Calculated properties

formula	space group	case	theory	remark	result
wurtzite GaN	P6_3mc	gold at an interstitial site (Au(i)), charge 0, spin 1/2, about C1 symmetry, nucleus: Ga with 2 N at 1.90 to 1.91 Å, 1 Au at 2.29 Å and 3 Ga at 2.50 to 2.72 Å, part of the defect and with the most spin	DD-PBE0 on HSE06 geometries	-	⁶⁹Ga nuclear quadrupole coupling eQV_zz/h -41.6 MHz; local spin population from Voronoi analysis 0.374 electrons
β-Ga2O3	C2/m	Sr on Ga's site, charge 0, spin 1/2, on the Ga site with 6 O at a mean 2.00 Å, about C1 symmetry, nucleus: Ga with 6 O at 1.93 to 2.08 Å, 3.25 Å from the atom with the most spin	DFT-HSE06	a lower, rearranged state exists	⁶⁹Ga nuclear quadrupole coupling eQV_zz/h 9.44 MHz; EFG asymmetry (Vxx − Vyy)/Vzz 0.39; local spin population from Voronoi analysis -0.003 electrons; spin-up minus spin-down s occupation in the atom's PAW sphere -0.002 electrons; net p-electron spin within the atom's projector augmented-wave sphere -0.002 electrons